DFT results

Task: estimate the HSE result for Na3Ag3P2 (R-3m).
Answer: calculated lowest direct bandgap 1.09 eV and calculated electronic band gap Eg with SOC included 0.78 eV

Task: estimate the HSE result for CrWMoO6 (P-31c, no. 163).
Answer: calculated lowest direct bandgap 2.01 eV

Q: What does HSE give for CsRbPbCl4 (I4mm)?
A: The calculated lowest direct bandgap is 3.35 eV, the calculated electronic band gap Eg with SOC included is 2.42 eV and the calculated minimum vertical band gap in the presence of SOC is 2.42 eV.

Task: estimate the r2SCAN+rVV10 result for PbAcInCl6 (P42nm, no. 102).
Answer: calculated lowest direct bandgap 3.54 eV and calculated electronic band gap Eg with SOC included 2.75 eV